Cu2Au2InSb (Imm2) / DFT (LDA) (remark: doubtful: it includes the strain energy of another functional's geometry) / mixing enthalpy with respect to F-43m Cu4InSb and F-43m Au4InSb -18.91 meV per atom